DFT results

When Ge3S2Cl2 [C2/m, No. 12] is calculated with r2SCAN+rVV10, the mean electron effective mass is 0.31 m_e.
When Cs2AgScF6 [Fm-3m, No. 225] is calculated with r²SCAN, the mean electron effective mass is 0.64 m_e.
We ran r²SCAN on KSrY(BO3)2 [P2_1/m, No. 11] and found that its mean electron effective mass is 0.55 m_e.
When Na5TcO4F2 [Amm2, No. 38] is calculated with r²SCAN, the mean electron effective mass is 4.80 m_e.
We ran r²SCAN on Ca3CeNp2N6 [C2/m, No. 12] and found that its mean electron effective mass is 15.00 m_e.
We ran r2SCAN+U on TlMnAlF6 [P312] and found that its mean electron effective mass is 1.00 m_e.
We ran r²SCAN on IrPS [P21/c] and found that its mean electron effective mass is 0.55 m_e.
When HgZnTe2 [Pmc2_1, No. 26] is calculated with r2SCAN+rVV10, the mean electron effective mass is 0.06 m_e.
We ran r2SCAN+rVV10 on Rb2CrVS4 [C2/c] and found that its mean electron effective mass is 11.00 m_e.
When KZnInBr4 [P2_1/m, No. 11] is calculated with r2SCAN+rVV10, the mean electron effective mass is 0.75 m_e.
We ran r2SCAN+rVV10 on C9H12N2O5 [P2_1, No. 4] and found that its mean electron effective mass is 18.00 m_e.
When Ca2CrRuO6 [P2_1/c, No. 14] is calculated with r2SCAN+U, the mean electron effective mass is 1.50 m_e.
We ran r²SCAN on TlSrO2Cl [P2_1/m, No. 11] and found that its mean electron effective mass is 0.70 m_e.
When C12H9BrN2O2S [P-1, No. 2] is calculated with r2SCAN+rVV10, the mean electron effective mass is 4.30 m_e.
When TlCrSnBr6 [P312, No. 149] is calculated with r2SCAN+U+rVV10, the mean electron effective mass is 3.40 m_e.
When triplite (Mn2(PO4)F) is calculated with r2SCAN+U, the mean electron effective mass is 0.49 m_e.
When hexagonal Na3Sb [P6_3/mmc, No. 194] is calculated with r2SCAN+rVV10, the mean electron effective mass is 0.13 m_e.
When Ba4Hf3S10 [I4/mmm] is calculated with r2SCAN+rVV10, the mean electron effective mass is 0.29 m_e.
We ran r2SCAN+rVV10 on Tl4TeBr2 [I-42d, No. 122] and found that its mean electron effective mass is 0.28 m_e.
We ran r2SCAN+U on Sr3Fe2WO9 [C2/m, No. 12] and found that its mean electron effective mass is 2.10 m_e.
When orthorhombic perovskite TbFeO3 is calculated with r2SCAN+U, the mean electron effective mass is 3.70 m_e.
We ran r²SCAN on IrSbSe [Pca2_1, No. 29] and found that its mean electron effective mass is 0.71 m_e.
When elpasolite Rb2KScF6 [Fm-3m] is calculated with r²SCAN, the mean electron effective mass is 0.54 m_e.
When NaAgMgBr4 [Imma] is calculated with r2SCAN+rVV10, the mean electron effective mass is 0.30 m_e.
When CuIn5Se8 [C2, No. 5] is calculated with r2SCAN+rVV10, the mean electron effective mass is 0.12 m_e.
When C6H4PbS2 [P2_1/c, No. 14] is calculated with r2SCAN+rVV10, the mean electron effective mass is 0.64 m_e.
We ran r2SCAN+rVV10 on Tl3LaY2S6 [C2/m, No. 12] and found that its mean electron effective mass is 1.20 m_e.
When Na3Sr2NbSe6 [C2/m, No. 12] is calculated with r2SCAN+rVV10, the mean electron effective mass is 1.20 m_e.
We ran r2SCAN+U on Na5NiO2(CO3) [Pmm2, No. 25] and found that its mean electron effective mass is 0.80 m_e.
We ran r²SCAN on CsKRhF6 [P312, No. 149] and found that its mean electron effective mass is 28.00 m_e.
We ran r²SCAN on Ca3Cd2O5 [C2/m] and found that its mean electron effective mass is 0.35 m_e.
When Na3Fe2O6 [C2, No. 5] is calculated with r2SCAN+U, the mean electron effective mass is 8.20 m_e.